Calculated properties

We ran DFT (r2SCAN) on a Ga atom (bonded to 4 O; 3.31 Å from the defect) at an O vacancy (charge 0; the missing O was bonded to 2 In, 1 Ga and 1 Zn; nearest metals Ga at 1.5 Å, Zn at 2.2 Å, In at 2.3 Å, In at 2.8 Å and Ga at 3.3 Å) in a-InGaZnO4 model prepared by cooling at 270 K/ps (remark: such values missed their lab check; a learned potential made the glass) and found that its ⁷¹Ga quadrupolar coupling constant C_Q is 15.8 MHz and its EFG asymmetry parameter η is 0.40.